DFT results

Within DFT (r2SCAN), an In atom (bonded to 5 O and 1 H; to 6 O without the defect; 1.84 Å from the defect) at an O vacancy holding one H (charge +1; as H on metal; the missing O was bonded to 2 In and 1 Zn; nearest metals In at 1.8 Å, Zn at 1.9 Å, In at 2.1 Å, In at 3.3 Å and Zn at 3.4 Å) in a-InGaZnO (In:Ga:Zn = 3:1:1) (remark: such values missed their lab check, which had only other elements; a learned potential made the glass; includes a lasting rearrangement of the glass) is found to have a ¹¹⁵In nuclear quadrupole coupling constant (C_Q) of 154 MHz and an EFG asymmetry parameter η of 0.42.
Within HSE06 on r2SCAN geometries, an In atom (bonded to 5 O; 2.57 Å from the defect) at an O vacancy (charge +2; the missing O was bonded to 2 In and 1 Ga; nearest metals In at 2.5 Å, In at 2.6 Å, Ga at 2.6 Å, Ga at 3.2 Å and Zn at 3.2 Å) in amorphous InGaZnO4 quenched at 3 K/ps (remark: such values missed their lab check, which had only other elements; a learned potential made the glass; the sign means little, as η is near 1) is found to have a ¹¹⁵In nuclear quadrupole coupling constant (C_Q) of 279 MHz.